Computed values

a free-standing (111) film of 5 cation layers cut from cubic P-43m ZrO2, bare, held to its symmetry
functional: r²SCAN+rVV10
remark: not checked against measurements; keeps its phase only while its symmetry is held
mean bond length of O bound to 3 cations (at the face with the lower vacuum level): 2.23 Å
mean Bader charge of O bound to 3 cations (at the face with the lower vacuum level): -1.34 e
mean bond length of O bound to 4 cations (at the face with the lower vacuum level): 2.20 Å
mean Bader charge of O bound to 4 cations (at the face with the lower vacuum level): -1.35 e

unsupported 8-cation-layer (011) slab cleaved from ferroelectric o-Hf0.5Zr0.5O2 (Pca21), spontaneous polarization along c, Hf/Zr/Hf/Zr plane sequence, 3 H2O/37 Å² adsorbed on each face, 1 H⁺/37 Å² shifted from the + face to the − face
functional: r²SCAN+rVV10
remark: not checked against measurements
mean bond length of O bound to 3 cations (at the polarization's positive face): 2.10 Å
mean Bader charge of O bound to 3 cations (at the polarization's positive face): -1.31 e
mean bond length of OH bound to 1 cation (at the polarization's positive face): 2.07 Å
mean Bader charge of OH bound to 1 cation (at the polarization's positive face): -0.69 e
mean bond length of OH bound to 2 cations (at the polarization's positive face): 2.18 Å
mean Bader charge of OH bound to 2 cations (at the polarization's positive face): -0.70 e

a free-standing (110) film of 8 cation layers cut from polar orthorhombic (Pca21) HfO2, polar axis c, with 1 × (O added as a peroxide) on each face per 36 Å² cell
functional: r²SCAN+rVV10
remark: not checked against measurements
mean bond length of O bound to 3 cations (at the face with the higher vacuum level): 2.10 Å
mean Bader charge of O bound to 3 cations (at the face with the higher vacuum level): -1.30 e
mean bond length of peroxide O bound to 1 cation (at the face with the higher vacuum level): 2.00 Å
mean Bader charge of peroxide O bound to 1 cation (at the face with the higher vacuum level): -0.63 e